First-principles data

Calculations on the (100) surface plane of Ag2Se in Pnma (10.5 Å thick film) with PBEsol (remark: doubtful: the cells may differ in a second way, such as a distortion that only some of them made, so their differences needn't come from the stated change) yield a surface energy of 0.31 J/m2.
Calculations on Cr substituting for Nb (4-fold site) in Nb5Si3 in Fmmm (1 in 20) with r²SCAN+rVV10 yield a density of states within about 0.4 eV of the Fermi level of 0.385 states/eV per atom, a spin polarisation near the Fermi level of 8.95 %, a net spin moment of the cell of 1.857 μB and a largest spin moment on one atom of 2.333 μB.
With GAM, we obtain for a neutral Zr antisite on the Ni site (ZrNi) in Zr2NiS4 in Cm (relative to the pure elements, supercell of 35 atoms) (remark: doubtful: it includes the strain energy of another functional's geometry) a formation energy of 0.58 eV.
With r²SCAN+rVV10, we obtain for a Te atom occupying an I lattice site (TeI) in AuI in Cmme (site fraction 1/16) a net spin moment of the cell of 0.990 μB and a largest spin moment on one atom of 0.396 μB.
Calculations on the (111) surface plane of Co6BSn2 in Fm-3m (4.3 Å thick film) with PBEsol (remark: doubtful) yield a spin polarisation near the Fermi level of -62.81 %.
With HSE06, we obtain for the (11-20) surface plane of Ag3Cu in P-6m2 (4.2 Å thick film) a theoretical band gap of 0.00 eV.
With r²SCAN+rVV10, we obtain for an Al atom occupying a B lattice site (AlB) (3-fold site) in Ti3B4 in C2/m (site fraction 1/20) (remark: doubtful: it includes the strain energy of another functional's geometry) a substitution energy of 3.89 eV.
With r2SCAN, we obtain for the (11-20) surface plane of CoCu3Al6 in P3m1 (8.1 Å thick film) a surface energy of 1.47 J/m2.